K₂CaH₃F (space group Immm), under biaxial strain of +1% in the (001) plane, other dimensions fixed by PBEsol+D4 → lowest zone-center optical phonon frequency (negative if imaginary) 66.83 cm⁻¹
PbHg2S3 (space group Cc) by AM05 (remark: doubtful: it includes the strain energy of another functional's geometry) → formation enthalpy -0.2 eV atom⁻¹
MgIn2Se4 (space group Fd-3m) by DFT-PBEsol → formation enthalpy -0.7 eV atom⁻¹
Ru₂Ge (space group P6̄2m) by DFT-PBEsol → average volume per atom 14 Å³ per atom
HfZr₂MoN₄ (space group P6̄m2) by DFT-PBEsol → computed bandgap energy 0.0 eV
MgYPdRh (space group F4̄3m), fixed MgYPdAu cell by OFR2 (remark: doubtful: the average over energy may be far from the value at the Fermi level itself, and can even change the other way) → density of electronic states g(E) within roughly 0.2 eV on either side of the Fermi level 0.484 states/eV per atom
CsZnP (space group P6₃/mmc) by DFT-PBEsol → average volume per atom 27 Å³ per atom
Mo₂WB₂ (space group P4/mbm) by PET-MAD-S 1.6 (machine-learned potential) → formation enthalpy -0.4 eV atom⁻¹
Mg2NbPd3 (space group P4/mmm), -1% biaxial strain in the (100) plane by MACE-MPA-0 (machine-learned potential) → strain energy per atom 1.941 meV atom⁻¹, ⟨σ_∥⟩ (tension positive) -1.905 GPa
ordered Zr₂Sn₀.₅Ge₀.₅ (space group Imma) by HSE12s → computed bandgap energy 0.0 eV
Ti₄CN₃ (space group Pmmm), fixed Hf₄CN₃ cell by LAK → density of electronic states g(E) within roughly 0.2 eV on either side of the Fermi level 0.511 states/eV per atom
AgTlSe (space group Pnma), -1.6% biaxial strain in the (010) plane by PET-OMAD-S (machine-learned potential) → strain energy per atom 1.671 meV atom⁻¹, ⟨σ_∥⟩ (tension positive) -0.683 GPa